DFT results

Within r2SCAN+SOC, Ta (tantalum) (space group Fd-3m) is found to have a density of states within about 0.4 eV of the Fermi level of 1.087 states/eV per atom. Within r2SCAN, ordered Ba2.5Sr2.5Mg (space group C2/m) is found to have a density of states within about 0.4 eV of the Fermi level of 1.334 states/eV per atom. The Cd(Sc) defect (15-fold site) in Sc5Si3 (space group P6_3/mcm) (1 in 20) was studied in r2SCAN+SOC, where its density of states within about 0.4 eV of the Fermi level equals 0.588 states/eV per atom. The Ti(Ta) defect in TiAl3-type TaPd3 (1 in 9) was studied in r2SCAN, where its density of states within about 0.4 eV of the Fermi level equals 0.374 states/eV per atom. The In(Si) defect in Y4SiAsS2 (space group P2/m) (1 in 4) was studied in HSE06, where its density of states within about 0.4 eV of the Fermi level equals 0.214 states/eV per atom. Within PBEsol, a neutral N vacancy in Sr5IrSnN2 (space group P4/mmm) (36-atom cell) (remark: not the ground state) is found to have a density of states within about 0.4 eV of the Fermi level of 0.660 states/eV per atom, a spin polarisation near the Fermi level of -1.12 %, a net spin moment of the cell of 4.518 μB and a largest spin moment on one atom of 0.619 μB. Within TM, the Mg(Ti) defect (site 2 of 2) in Ni3Ti-type TiPt3 (1 in 12) is found to have a density of states within about 0.4 eV of the Fermi level of 0.475 states/eV per atom. Within HSE12s, WTi2C2Si (space group P63/mmc) is found to have a density of states within about 0.4 eV of the Fermi level of 0.360 states/eV per atom. Within LDA, the Zn(Al) defect in cubic titanium trialuminide (1 in 24) is found to have a density of states within about 0.4 eV of the Fermi level of 0.536 states/eV per atom. Within BEEF-vdW, Ga substituting for Zn in Sc4Ir2PdZn (space group R-3m) (1 in 4) is found to have a density of states within about 0.4 eV of the Fermi level of 0.596 states/eV per atom. The neutral Al(Ti) defect in SrTiPt2Al (space group I-4m2) (25-atom cell) was studied in r2SCAN+D3(BJ), where its density of states within about 0.4 eV of the Fermi level equals 0.716 states/eV per atom. Within HSE06, Cu7Zn2 (space group P-62m) is found to have a density of states within about 0.4 eV of the Fermi level of 0.218 states/eV per atom. Within PBEsol, the neutral Pt(Al) defect (11-fold site) in Co2PtCu4Al3 (space group P3m1) (30-atom cell) is found to have a density of states within about 0.4 eV of the Fermi level of 0.816 states/eV per atom, a spin polarisation near the Fermi level of -33.75 %, a net spin moment of the cell of 4.097 μB and a largest spin moment on one atom of 1.167 μB. Within PBEsol, Ag substituting for Al (site 2 of 3) in MnAl6 (space group Cmcm) (1 in 24) is found to have a density of states within about 0.4 eV of the Fermi level of 0.407 states/eV per atom. Mo7Cr (space group R-3m) was studied in rMS-RPBEl, where its density of states within about 0.4 eV of the Fermi level equals 0.694 states/eV per atom. The Hg(Ga) defect (4-fold site) in Ca2AgGa3Al4 (space group C222) (1 in 9) was studied in HSE06, where its density of states within about 0.4 eV of the Fermi level equals 0.243 states/eV per atom. The neutral V(La) defect in LaRh4Ge2 (space group P4_2/mnm) (28-atom cell) was studied in HSE06, where its density of states within about 0.4 eV of the Fermi level equals 0.415 states/eV per atom. Within PBEsol, Mg6CuGa2 (space group P-62m) is found to have a density of states within about 0.4 eV of the Fermi level of 0.388 states/eV per atom. Within HSE06, the neutral Si(Ir) defect in SrIr2Si2 (space group I4/mmm) (45-atom cell) is found to have a density of states within about 0.4 eV of the Fermi level of 0.270 states/eV per atom. The neutral Ru(Ta) defect in TiTaRu6 (space group P4/mmm) (32-atom cell) was studied in HSE12, where its density of states within about 0.4 eV of the Fermi level equals 0.737 states/eV per atom. The Pd(Pt) defect (site 1 of 5) in VPt14Zn (space group P4/mmm) (1 in 28) was studied in r2SCAN, where its density of states within about 0.4 eV of the Fermi level equals 1.026 states/eV per atom. Within HSE06, Ta4B7P (space group P6/mmm) (far pair) is found to have a density of states within about 0.4 eV of the Fermi level of 0.283 states/eV per atom. Y5Ge3 (space group Fmmm) was studied in r2SCAN, where its density of states within about 0.4 eV of the Fermi level equals 0.881 states/eV per atom. Within HSE06, Ti2Ni (space group I4/mcm) is found to have a density of states within about 0.4 eV of the Fermi level of 0.921 states/eV per atom.